DFT (LDA) gives SiO2 in P21 an electron effective mass of 0.66 m0. Measurements on SiO2 (amorphous) find an electron mass of 0.5 m_e (film, tunnelling effective mass, thermally grown thin oxide, Fowler-Nordheim tunnelling). DFT (r2SCAN) gives tetragonal AgAlSnTe4 in I-4, tetragonal an electron effective mass of 0.40 m0. SOGGA gives monoclinic Cs2Hg2Br2I3Cl in Pm, monoclinic (uniaxial [001] strain of +1.6%) (remark: doubtful: the cell may not be fully relaxed) an electron effective mass of 0.54 m0. rev-vdW-DF2 predicts that orthorhombic GaB3N4 in Imm2, orthorhombic has an electron effective mass of 0.58 m0.